DFT results

When ZrTi7N8 (space group P2/m) is calculated with AM05, the theoretical band gap is 0.00 eV.